Simulation summary

[HISS] P on Si's site with added H near the interface of HfO2/SiO2 on Si0.75Ge0.25(001) strained to Si, 7.3 Å into the Si0.75Ge0.25 from interface 1, the upper (001) face of Si0.75Ge0.25 against SiO2 (remark: one site in one model; a metastable level in HSE06; the passivant doesn't stay bonded at the defect; the same calculation in HSE06 missed its lab check): thermodynamic charge transition level ε(+2/+1) referenced to the Si0.75Ge0.25 valence band maximum = 0.42 eV
[HSE06] H interstitial near the interface of SiO2 and Si0.75Ge0.25(110) strained to Si, depth 0.3 Å in Si0.75Ge0.25 (interface 1), 2-fold Si coordination for q = +1, 1-fold for q = -1 (remark: one site in one model; a metastable level; its rebonding leaves an atom further out short of a bond; this method missed its lab check): thermodynamic charge transition level ε(+1/0) referenced to the Si0.75Ge0.25 valence band maximum = 0.82 eV, (+1/0) charge transition level below the CBM of Si0.75Ge0.25 = 0.07 eV, Et − Ev (+1/0), a-SiO2 = 4.63 eV, CTL (+1/0) depth below the a-SiO2 CBM = 2.84 eV, thermodynamic charge transition level ε(0/-1) referenced to the Si0.75Ge0.25 valence band maximum = 0.23 eV, (0/-1) charge transition level below the CBM of Si0.75Ge0.25 = 0.67 eV
[TASK] N on Si's site near the interface of pseudomorphic Si0.75Ge0.25 on Si(001), 0.3 Å on the Si side of interface 1, site bonded to 4 Si atoms (remark: one site in one model; one charge is only metastable; the same calculation in HSE06 missed its lab check): thermodynamic charge transition level ε(+1/0) referenced to the Si0.75Ge0.25 valence band maximum = -0.14 eV